Simulation summary

## amorphous multicomponent oxide with In, Ga and Zn cations in a mole ratio of 4:2:3, Zn atom (bonded to 5 O; 3.73 Å from the defect) at an O vacancy holding one H (charge +1; as H on metal; the missing O was bonded to 2 In and 1 Zn; nearest metals In at 2.0 Å, Zn at 2.1 Å, In at 2.1 Å, Ga at 3.5 Å and In at 3.5 Å)
LAK on r2SCAN geometries results
remark: such values missed their lab check; a learned potential made the glass
⁶⁷Zn quadrupole coupling constant (C_Q): 21.4 MHz

## vanadium on Mo's site beside a vacancy of Te in free-standing monolayer 2H-MoTe2
r2SCAN+rVV10 results
remark: a lower bound, as the guest's own compounds aren't counted; not checked against measurements
formation energy in charge state 0, Mo-rich conditions, with V in equilibrium with bcc V: 2.20 eV
formation energy in charge state 0, Te-rich conditions, with V in equilibrium with bcc V: 1.87 eV

## cobalt disilicide (Fm-3m), off-stoichiometric, +0.2 at.% Co
r2SCAN + transition-state theory with r2SCAN vibrations results
remark: this method missed its lab check on diffusion in compounds; the vibrations may not be converged with the k-points; a lower path may exist
lg D of Si at 100 °C, mass-transport diffusivity rather than tracer diffusivity, D in cm² s⁻¹: -55.0
lg D of Si at 300 °C, mass-transport diffusivity rather than tracer diffusivity, D in cm² s⁻¹: -36.1
lg D of Si at 400 °C, mass-transport diffusivity rather than tracer diffusivity, D in cm² s⁻¹: -30.8
pre-exponential term D0 of Si diffusion (net transport, not tracer): 0.2 cm²/s

## gaseous ReO3Br⁺, doublet, cation of: bromotrioxorhenium
ωB97X-D3(BJ) results
Re partial atomic charge (Hirshfeld): 0.99 e
minimum Hirshfeld charge on a single O atom: -0.11 e
most positive Hirshfeld charge on a single O atom: 0.01 e
Br partial atomic charge (Hirshfeld): 0.22 e
Re Hirshfeld spin population: -0.06
lowest Hirshfeld spin population among the oxygen atoms: 0.10

## Ce-doped monoclinic ZrO2 (P21/c) with 6.25% of cation sites substituted, in-plane lattice fixed to the polar phase's (001) plane at +3% biaxial strain, most stable orientation of this phase, one Zr30Ce2O64 special quasirandom structure
r2SCAN+rVV10 results
remark: not checked against measurements
mean strain-clamped static permittivity, electronic plus ionic: 20.9
clamped static ε⊥ with the long axis and the twofold axis in-plane: 23.0
direction-averaged optical permittivity: 4.97
minimum principal static dielectric constant (clamped, constant strain): 17.8
intermediate principal static κ at fixed strain: 21.9
highest principal component of the static clamped-strain permittivity: 23.0

## amorphous form of InGaZnO4, Ga atom (bonded to 4 O; 2.17 Å from the defect) at an O vacancy (charge +2; the missing O was bonded to 2 Ga and 1 Zn; nearest metals Zn at 1.8 Å, Ga at 2.2 Å, Ga at 2.3 Å, Zn at 2.9 Å and Zn at 3.4 Å)
r2SCAN results
remark: not checked against measurements; a learned potential made the glass; without the cell's charged background, about 0.2 eV higher per unit of positive charge; with the core hole its sign may differ
initial-state gallium 1s core-electron binding energy minus its mean value in the film without defects: -0.04 eV
initial-state gallium 1s core-electron binding energy minus that of the same atom without the defect: -0.18 eV

## the bcc W(110) / MnP-type PtSi(010) junction, listed from the bottom up, matched at 14:3 surface cells, strained by up to 1.8%, each crystal's close-packed rows turned from the last one's by 6°
PBEsol + spin-orbit coupling + Landauer transport results
remark: the same calculation in r2SCAN missed its lab check on sharp joins of pure metals; an idealized interface; a lower structure may exist
RA product: 3.23 fΩ m²
R̄ (incident from bottom W): 73.9 %
mean electron reflection probability for incidence from the upper PtSi: 51.5 %
G/A (Landauer): 0.1940 ×10¹⁵ S/m²

## calcium-doped tetragonal Hf0.5Zr0.5O2 (space group P42/nmc) with Ca on 3.12% of its cation sites and compensating vacancies on 1.56% of its O sites, in-plane lattice fixed to the polar phase's (111) plane at -2% biaxial strain, most stable orientation of this phase, one Zr16Hf15CaO63 special quasirandom structure
PBEsol results
remark: not checked against measurements; the tetragonal cell is distorted, and is tetragonal only on average
min(apc, bpc, cpc): 5.079 Å
middle pseudocubic lattice parameter: 5.093 Å
largest of the three pseudocubic cell lengths: 5.121 Å

## gas-phase reaction [B(NCO)3]2 → 2 B(NCO)3
ωB97M-V//PBE0-D3(BJ) results
remark: not checked against measurements; the dimer is a loose pair
enthalpy change of dissociation at 298 K: 16.8 kJ mol⁻¹
ΔG (298 K, 1 bar): -31 kJ mol⁻¹
ΔG (500 K, 1 bar): -68 kJ mol⁻¹
ΔG (700 K, 1 bar): -104 kJ mol⁻¹

## wurtzite GaN (P63mc), B on Ga's site next to P on N's site, charge 0
r2SCAN results
remark: such values missed their lab check, which had only other elements
initial-state EB(defective) − EB(pristine) for Ga 2p, averaged over 3 atoms 2.8 Å from the defect center: 0.04 eV
initial-state chemical shift of the gallium 2p binding energy for one atom 3.0 Å from the centre of the defect, referenced to the perfect lattice: 0.22 eV
initial-state EB(defective) − EB(pristine) for Ga 2p, averaged over 4 atoms 3.2 Å from the defect center: 0.15 eV
initial-state EB(defective) − EB(pristine) for Ga 2p, averaged over 2 atoms 3.6 Å from the defect center: 0.04 eV
initial-state EB(defective) − EB(pristine) for Ga 2p, averaged over 2 atoms 3.8 Å from the defect center: 0.00 eV

## amorphous Hf2Si2O5N2 network, reaction Hf-N + HF → Hf-F + H-N of one molecule with one Hf-N bond, one typical 2 Å bond, attacked Hf coordination: 5 O + 1 N, leaving N coordination: 2 Si + 1 Hf, angles to the bond at that N: 100°, 139°
r2SCAN+rVV10 results
remark: this method missed its lab check on reaction energies; a learned potential made the glass; other bonds change too; the search is unsure in glasses with a metal; the molecule splits at another bond first; the attacked bond doesn't fully break
free energy change of the reaction at 25 °C with every gaseous species at 1 bar: -0.12 eV
free energy change of the reaction at 400 °C with every gaseous species at 1 bar: 0.49 eV
free energy change of the reaction at 900 °C with every gaseous species at 1 bar: 1.28 eV

## (101) face of α-cristobalite (SiO2) bearing 4.9 chlorine atoms per square nanometer, reaction aniline → NHPh* + H* (by N-H scission, opening one of the surface's Si-O bonds), A = 1.63 nm² per cell
r2SCAN+rVV10 results
H–O separation at the saddle point for the bond that forms: 1.41 Å
N–Si separation at the saddle point for the bond that forms: 1.83 Å
dTS(N–H) of the bond cleaved in the reaction: 1.11 Å
dTS(O–Si) of the bond cleaved in the reaction: 2.37 Å
lower limit of the transition-state imaginary frequency: 276 cm-1

## the reaction O2* → 2 O* on Ru(0001) precovered with 1.3 (Cp) per nm², 1.59 nm² cell
harmonic transition-state theory on optB88-vdW//rev-vdW-DF2 results
remark: the same calculation in rev-vdW-DF2 missed its lab check on clean surfaces' barriers; an adsorbed state may be short-lived; it may split as it lands
log10 k_fwd (s⁻¹) at 200 °C: 13.0
log10 k_fwd (s⁻¹) at 300 °C: 13.1
log10 k_fwd (s⁻¹) at 400 °C: 13.1

## aluminum antimonide (F-43m), P atom occupying an Al lattice site, 1e20 neutral defects per cm³ at 300 K, in the relaxation time approximation
HSE06 (partly with r2SCAN force constants) + T-matrix and Boltzmann transport results
remark: the same calculation in r2SCAN missed its lab check; from a small supercell, whose images affect the defect strongly
frequency at which the cumulative κL reaches 50% of its total: 2.2 THz
phonon mean free path ℓ at which the normalised accumulated κ is 50%: 120 nm

## splitting of chemisorbed CH3 into adsorbed CH2 and a hydrogen adatom on Si-terminated NiSi2(111)
optB88-vdW//rev-vdW-DF2 results
remark: not checked against measurements
reaction energy for separately adsorbed reactants and products: 1.02 eV

## surface-bound Nb(CO)4 on silicon-terminated NbSi2(10-12)
rev-vdW-DF2 results
remark: the surface itself rearranges
shortest adsorbate-to-substrate Nb–Si bond distance: 2.60 Å
shortest adsorbate-surface Nb-Nb bond length: 3.10 Å
shortest adsorbate-to-substrate C–Si bond distance: 1.90 Å
shortest adsorbate-to-substrate C–Nb bond distance: 2.18 Å
shortest adsorbate-to-substrate O–Nb bond distance: 2.25 Å
d_max(Nb-C) within the adsorbate: 2.47 Å